## KMgLaTeO₆ [F4̄3m]
DFT-PBE results
density: 5.552 g/cm³
mean NN distance: 2.125 angstrom
lattice parameter a: 7.987 angstrom
mean distance between the tellurium site and the 6 closest atoms: 1.935 angstrom

## Si₅Ge₁₁ [P3m1]
hybrid DFT (HSE06) results
calculated direct band gap: 0.804 eV

## Mn₃FeSi₂O₈ [P2₁]
PBE+U results
lattice parameter a: 4.948 angstrom
cell parameter along the b axis: 10.69 angstrom
cell parameter along the c axis: 6.283 angstrom
β (conventional cell): 90.00 deg

## Hg4Sb [R-3m], at 1.5 GPa
DFT-PBEsol results
DOS near E_F (about ±0.2 eV): 0.369 states/eV per atom